{"formula": "MoSi2", "sg": "#139", "case": "interstitial Cd diffusion", "xc": "r2SCAN", "net Bader charge of the Cd atom in the transition state [e]": -0.76, "transition-state cadmium magnetic moment [Bohr magnetons]": 0, "saddle-point relaxation volume [Å^3]": 29.8, "nearest cadmium-silicon distance at the transition state [Å]": 2.29, "nearest cadmium-molybdenum distance at the transition state [Å]": 2.59}
{"formula": "amorphous gallium zinc oxide (1:2 Ga:Zn) with one O replaced by N", "case": "mean over 3 sites, the replaced O being surrounded by 4 Zn", "xc": "HSE06", "remark": "a learned potential made the glass; not checked against measurements, and a related check on crystals missed", "E(+1/-1) - E_VBM [eV]": 1.57}
{"formula": "adsorbate-free Sc2O3(111) (bixbyite)", "case": "ligand transfer O* + SF4 → O-SF3* + F*, which hands F to a top Sc atom (originally bonded to 5 O), 1.67 nm² surface cell", "xc": "HSE06-D3(BJ)//r2SCAN+rVV10", "remark": "not checked against measurements", "reactant adsorption energy before reaction (negative means binding) [eV]": -0.99}
{"formula": "Fe at the bcc Mo Σ5 (210)[001] symmetric tilt GB", "case": "Γ = 1/0.89 atoms/nm²", "xc": "r2SCAN", "remark": "this method missed its lab check", "segregation energy at the preferred site with respect to the substitutional position in bulk Mo (negative = exothermic) [eV]": -0.61}
{"formula": "bixbyite Y2O3", "case": "Y-vacancy-assisted migration of Y-site Zn, path: the lowest for long-range travel, charge -4", "xc": "HSE06", "remark": "the pair may not be bound; a rival form or path lies close; not checked against measurements", "migration volume ΔVm = ∂Em/∂P [Å^3]": -6.7, "lowest slope of migration energy vs. tensile biaxial strain in the (001) plane among hop orientations [meV/%]": -28, "maximum ∂Em/∂ε_biax over orientations, (001) plane, tensile strain positive [meV/%]": 222, "lowest (signed) strain coefficient of the migration energy among orientations, under uniaxial tension along [110] [meV/%]": -51, "upper limit over orientations of the slope of hopping barrier versus tensile strain, uniaxial loading along [110] [meV/%]": 125}
{"formula": "Sn-substituted 2H-WSe2 (P63/mmc, 4.17% of W replaced, N_Sn = 6.7×10²⁰ cm⁻³)", "case": "bulk layered crystal, neutral periodic doping, lattice not relaxed after doping (undoped r2SCAN+rVV10), site symmetry -6m2, without SOC", "xc": "TASK on r2SCAN+rVV10 geometries", "remark": "not checked against measurements; another form is close in energy, and other methods may prefer it; the valence band edge is ill-defined", "calculated average energy of the next-to-lowest minority-spin dopant-induced band in the gap, from the valence band edge [eV]": 1.39, "calculated energy of the bottom of the second-lowest minority-spin in-gap impurity band above the valence-band maximum [eV]": 1.20, "calculated upper edge of the second-lowest minority-spin in-gap impurity band relative to the VBM [eV]": 1.51, "occupancy of the second-lowest minority-spin band of impurity states in the forbidden gap [%]": 0.0, "Sn share of the second-lowest minority-spin impurity band in the gap [%]": 18, "percentage of the second-lowest-energy minority-spin dopant-induced gap band residing on atoms next to tin [%]": 38}
{"formula": "unsupported (011) nanosheet comprising 8 cationic layers of orthorhombic Pca21-ZrO2", "case": "polar direction c, strained -3% along both in-plane directions, no surface passivation", "xc": "r2SCAN+rVV10", "remark": "not checked against measurements; includes the effect of the field from its faces' net charge; it may have no barrier to the lower form; only metastable", "slab excess energy over the equally strained bulk, divided by the combined area of both faces [J m-2]": 2.262, "relative energy (unstrained monoclinic P21/c bulk taken as zero) [meV per cation]": 735.8, "E_rel with respect to the lowest minimum located for this film [meV per cation]": 222}
{"formula": "HfC", "sg": "Fm-3m", "case": "Sn migration by the interstitial mechanism", "xc": "r2SCAN", "remark": "not checked against measurements", "barrier to long-range 3D migration [eV]": 3.45, "dissolution energy of Sn at the rate-limiting saddle point (reference: bulk tin) [eV]": 13.64, "E_int − E_min, with E_int for the true interstitial and E_min for the lowest-energy form, on a host site [eV]": 1.72, "migration barrier for purely interstitial diffusion, without occupying a host lattice site [eV]": 1.73}
{"formula": "transfer of one O atom from adsorbed cyclo[CH(O)CHCHCHCHCH] to the Ir(100) surface to leave adsorbed C6H6", "xc": "rev-vdW-DF2", "remark": "this method missed its lab check", "transition-state energy relative to the adsorbed reactant [eV]": 0.27}
{"formula": "α-cristobalite SiO2(101) with 4.9 single silanols per nm²", "case": "Co atom (in CoHO2; bonded to O, and to 2 O of the surface) of the adsorbed product of the step O-Co(C5H5)* + H2O2 → O-Co(OOH)* + CpH (earlier: CoCp2 binds at O-H and loses Cp as CpH), coverage 0.61 per nm²", "xc": "PBEsol ΔSCF on r2SCAN+rVV10 geometries", "remark": "not checked against measurements; the product may have lower forms; less sure, as electrons probably drifted into a level that the hole pulls down; about the mean of a spin-split line; functionals disagree widely; less sure for a transition metal in a compound", "Co 2p3/2 chemical shift referenced to Co bonded to 7 C in gaseous cyclopentadienylcobalt dicarbonyl [eV]": -0.14}
{"formula": "SiH3 on the Si-terminated (110) surface of Mo3Si precovered with 6.7 I/nm²", "case": "surface cell area 1.35 nm²", "xc": "optB88-vdW//rev-vdW-DF2", "remark": "the same calculation in rev-vdW-DF2 missed its lab check on clean surfaces", "formation energy relative to SiH4(g) and H2(g) [eV]": 0.23, "ΔE_ads relative to the clean surface (positive = weaker adsorption) [eV]": 1.22}
{"formula": "ZnTe", "sg": "#216", "case": "cadmium on the zinc site at the undissociated screw dislocation, b = 1/2⟨110⟩, line direction ⟨110⟩, lowest-energy core structure found, one defect per 17.3 Å of line", "xc": "dielectric-dependent r2SCAN hybrid on r2SCAN geometries", "remark": "the same calculation in r2SCAN missed its lab check in Si", "defect–dislocation binding energy for q = 0, positive for attraction [eV]": 0.20}